First-principles data

transition-state theory on optB88-vdW//r2SCAN+rVV10 run on hydroxylated m-ZrO2(-111) with 4.5 × 10¹⁴ bridging OH/cm², reaction O-H* + Hf(NMe2)4 → O-Hf(NMe2)3* + HNMe2 (Hf(NMe2)4 = tetrakis(dimethylamido)hafnium) at a full inhibitor layer of acetic acid (bound by AcOH + OH* → C2H3O2* + H2O; 4.5 per nm²), less one molecule per cell,, 1.33 nm² cell, gas at 10 Pa (remark: not checked against measurements; from a constrained structure, not a true saddle; with estimated vibrations) finished: log10 of the reverse rate constant in s⁻¹ at 250 °C = 11.2, log10 of the reaction probability at 250 °C = -0.3
transition-state theory on rev-vdW-DF2//r2SCAN+rVV10 run on bare W(110) surface, reaction nPrCOOH → C4H7O* + O* + H* (in which further bonds part too; nPrCOOH = butanoic acid), 1.13 nm² cell, gas at 10 Pa (remark: this method missed its lab check on sticking probabilities; other bonds change too; with estimated vibrations) finished: log10 of the reverse rate constant in s⁻¹ at 250 °C = -18.0
transition-state theory on rev-vdW-DF2//r2SCAN+rVV10 run on amorphous MoO3 with 4.1 OH/nm² (model of the native oxide on Mo), reaction [C4H9O3P]H* + MoO2Cl2 → [C4H9O3P]MoO2Cl* + HCl at a full inhibitor layer of butylphosphonic acid (bound by BuPO3H2 + OH* → PC4H10O3* + H2O; 3.4 per nm²), 1.46 nm² cell, gas at 10 Pa (remark: not checked against measurements; a chelated product may be lower; from a constrained structure, not a true saddle; one patch of a glass that a learned potential made; with estimated vibrations) finished: log10 of the reverse rate constant in s⁻¹ at 400 °C = 10.8
transition-state theory on rev-vdW-DF2//r2SCAN+rVV10 run on bare Cu(111) surface, reaction RuO4 → RuO3* + O* at a full inhibitor layer of butanoic acid (bound by nPrCOOH → C4H7O2* + ½ H2; 6.1 per nm²), less one molecule per cell,, 1.48 nm² cell, gas at 10 Pa (remark: not checked against measurements; from a constrained structure, not a true saddle; the inhibitors move aside, over an unknown barrier; the rate leaves out the wait in a deeper state, so may be far too fast; the top may be a constrained point on the way into the layer; with estimated vibrations) finished: log10 of the reverse rate constant in s⁻¹ at 250 °C = -0.7, log10 of the reaction probability at 250 °C = -1.6
transition-state theory on r2SCAN+rVV10 run on clean TiN(100), reaction MoCl5 → MoCl4* + Cl* at a full inhibitor layer of acetylacetone (enol) (bound by Hacac → C5H7O2* + ½ H2; 3.4 per nm²), 1.78 nm² cell, gas at 10 Pa (remark: not checked against measurements; a product has no bond to the surface, and might desorb; each molecule is taken to wait as the bound ion; with estimated vibrations) finished: log10 of the reverse rate constant in s⁻¹ at 400 °C = 7.1
transition-state theory on ωB97M-V//r2SCAN+rVV10 run on (0001) face of AlN with NH2 on three quarters of the surface aluminum atoms and NH3 on the remainder, after MoO2Cl2 converts one N-H* site to N-MoO2Cl* with loss of HCl, reaction MoO2Cl* + H2 → MoHO2* + HCl, 1.00 nm² cell, gas at 10 Pa (remark: not checked against measurements; the adsorbed by-product has given its proton to another atom; the polar slab has an unscreened field; the precursor's own reaction is doubtful; the reference surface relaxed to a lower form) finished: log10 of the reverse rate constant in s⁻¹ at 250 °C = 8.5
transition-state theory on optB88-vdW//r2SCAN+rVV10 run on amorphous Si3N4 with 4.3 NH2 and 4.3 NH per nm², reaction N-H* + MoO2Cl2 → N-MoO2Cl* + HCl at a full inhibitor layer of 1,2,4-triazole (bound by triazole + NH2* → C2H2N3* + NH3; 3.4 per nm²), 1.16 nm² cell, gas at 10 Pa (remark: not checked against measurements; its edge-sharing tetrahedra may be unusually reactive; one patch of a glass that a learned potential made; other bonds change too; the slab has a lower form; with estimated vibrations) finished: log10 of the reverse rate constant in s⁻¹ at 400 °C = 8.6, −kB d ln k_des/d(1/T) of the gaseous product at 400 °C = 0.75 eV, log10 k_des (k_des in s⁻¹) for the gaseous product at 400 °C = 9.9
transition-state theory on rev-vdW-DF2//r2SCAN+rVV10 run on bare TiSi2(001) in the C54 phase, reaction HfCl4 → HfCl3* + Cl*, 1.57 nm² cell, gas at 10 Pa (remark: this method missed its lab check on sticking probabilities; an unconfirmed saddle; other bonds change too; the product is barely a minimum; the saddle may be that of another motion; the slab has a lower form; with estimated vibrations) finished: log10 of the reverse rate constant in s⁻¹ at 250 °C = 12.6
transition-state theory on rev-vdW-DF2//r2SCAN+rVV10 run on bare Pt(111) surface, reaction RuCp2 → Ru(C5H5)* + C5H5* (RuCp2 = bis(cyclopentadienyl)ruthenium), 1.07 nm² cell, gas at 10 Pa (remark: this method missed its lab check on sticking probabilities; a higher saddle may lie on the way; its electronic state is in doubt) finished: log10 of the reverse rate constant in s⁻¹ at 250 °C = 7.2, log10 of the reaction probability at 250 °C = 0.0
transition-state theory on rev-vdW-DF2//r2SCAN+rVV10 run on wurtzite CoO(0001) with 5.7 bridging OH per nm² (a model of cobalt's native oxide), reaction MoCl5 → MoCl4* + Cl* at a full inhibitor layer of acetic acid (bound by AcOH + OH* → C2H3O2* + H2O; 5.7 per nm²), less one molecule per cell,, 1.40 nm² cell, gas at 10 Pa (remark: not checked against measurements; from a constrained structure, not a true saddle; in the adsorbed product the ligand only bridges to the surface; its electronic state is in doubt; other bonds change too; the rate leaves out the wait in a deeper state, so may be far too fast; the top may be a constrained point on the way into the layer; this method nearly closes the oxide's gap; with estimated vibrations) finished: log10 of the reverse rate constant in s⁻¹ at 400 °C = -2.0
transition-state theory on rev-vdW-DF2//r2SCAN+rVV10 run on Cl/Si0.5Ge0.5(100)-(2×1) (two Cl per dimer, one on each atom), reaction BCl3 → BCl2* + Cl* (with further changes of bonds, opening one of the surface's Si-Ge bonds), 1.22 nm² cell, gas at 10 Pa (remark: this method missed its lab check on sticking probabilities; one random arrangement of the alloy; other bonds change too) finished: log10 of the reverse rate constant in s⁻¹ at 250 °C = 7.2
transition-state theory on optB88-vdW//r2SCAN+rVV10 run on bare NiSi(010) surface, indexed in Pnma with b as the shortest axis, reaction [C4H9S]* + HfCl4 → Cl* + [C4H9S]HfCl3* at a full inhibitor layer of butanethiol (bound by BuSH → C4H9S* + H*; 4.4 per nm²), 1.13 nm² cell, gas at 10 Pa (remark: not checked against measurements; other bonds change too; the slab has a lower form; with estimated vibrations) finished: log10 of the reverse rate constant in s⁻¹ at 250 °C = 5.1
transition-state theory on r2SCAN+rVV10 run on bare Mo(110) surface, reaction MoOF4 → MoF4* + O* at a full inhibitor layer of butanethiol (bound by BuSH → C4H9S* + ½ H2; 5.9 per nm²), less one molecule per cell,, 1.54 nm² cell, gas at 10 Pa (remark: not checked against measurements; from a constrained structure, not a true saddle; the inhibitors move aside, over an unknown barrier; the rate leaves out the wait in a deeper state, so may be far too fast; the top may be a constrained point on the way into the layer; with estimated vibrations) finished: log10 of the reverse rate constant in s⁻¹ at 400 °C = -2.5, log10 of the reaction probability at 400 °C = 0.0
transition-state theory on optB88-vdW//r2SCAN+rVV10 run on amorphous HfO2 surface with an OH density of 6.7 nm⁻², reaction O-H* + Ru(EtCp)2 → O-Ru(EtCp)* + EtCpH (Ru(EtCp)2 = bis(ethylcyclopentadienyl)ruthenium), 1.19 nm² cell, gas at 10 Pa (remark: r2SCAN+rVV10 missed its lab check on sticking probabilities; one patch of a glass that a learned potential made) finished: log10 of the reverse rate constant in s⁻¹ at 250 °C = 6.2, log10 of the reaction probability at 250 °C = -10.7
transition-state theory on HSE06-D3(BJ)//r2SCAN+rVV10 run on Si(100)-(2×1), with one H on each dimer atom, carrying the product of Si-H* + RuCpEt(CO)2 → Si-RuEt(CO)2* + CpH, reaction RuEt(CO)2* + H2 → RuH(CO)2* + C2H6 (with further changes of bonds), 1.18 nm² cell, gas at 10 Pa (remark: not checked against measurements; a lower path may exist; other bonds change too) finished: log10 of the reverse rate constant in s⁻¹ at 250 °C = 4.7
transition-state theory on HSE06-D3(BJ)//r2SCAN+rVV10 run on amorphous Al2O3 with 7.2 OH per nm², reaction O-H* + Ru(EtCp)2 → O-Ru(EtCp)* + EtCpH (Ru(EtCp)2 = bis(ethylcyclopentadienyl)ruthenium), 1.11 nm² cell, gas at 10 Pa (remark: r2SCAN+rVV10 missed its lab check on sticking probabilities; one patch of a glass that a learned potential made; the slab has a lower form) finished: log10 of the reverse rate constant in s⁻¹ at 250 °C = 9.4, log10 of the reaction probability at 250 °C = -16.2
transition-state theory on r2SCAN+rVV10 run on bare Ru(0001) surface, reaction MoO2Cl2 → MoO2Cl* + Cl* at a full inhibitor layer of acetic acid (bound by AcOH → C2H3O2* + ½ H2; 7.6 per nm²), 1.57 nm² cell, gas at 10 Pa (remark: not checked against measurements; the inhibitors move aside, over an unknown barrier; with estimated vibrations) finished: log10 of the reverse rate constant in s⁻¹ at 400 °C = 8.7
transition-state theory on HSE06-D3(BJ)//r2SCAN+rVV10 run on SiOCH, modeled as methylated amorphous SiO2 with 2.8 Si-CH3 and 1.4 OH per nm², reaction O-H* + Ru(acac)3 → O-Ru(acac)2* + Hacac (Ru(acac)3 = tris(acetylacetonato)ruthenium) at a full inhibitor layer of bis(dimethylamino)dimethylsilane (bound by SiMe2(NMe2)2 + H* → SiC4H12N* + C2H7N; 0.7 per nm²), 1.45 nm² cell, gas at 10 Pa (remark: not checked against measurements; one patch of a glass that a learned potential made; the slab may have a lower form; with estimated vibrations) finished: log10 of the reverse rate constant in s⁻¹ at 250 °C = 7.9, log10 of the reaction probability at 250 °C = -24.4
transition-state theory on r2SCAN+rVV10 run on amorphous Ta2O5 with 4.7 OH per nm², carrying the product of O-H* + Ru(EtCp)2 → O-Ru(EtCp)* + EtCpH, reaction Ru(EtCp)* + H2 → RuH(EtCp)* + H* (with that H on an atom that held the fragment), 1.27 nm² cell, gas at 10 Pa (remark: not checked against measurements; one patch of a glass that a learned potential made; the slab has a lower form) finished: log10 of the reverse rate constant in s⁻¹ at 250 °C = 8.4